First-principles data

RbCrTeO$_{6}$ (P312), at 15 GPa
functional: HSE
maximum site-projected spin moment: 1.147 Bohr magnetons

Ga$_{4}$Se$_{3}$S (P1), Cm order with 39% unlike pairs
functional: DD-r²SCANH
calculated band gap E$_{g}$: 2.48 eV

C$_{6}$H$_{4}$FNO (P2$_{1}$)
functional: HSE06+D3
calculated E$_{g}$ (direct): 2.595 eV

Cu$_{2}$SnSe$_{2}$Te (Imm2)
functional: r²SCAN
formation energy: -0.27 eV/atom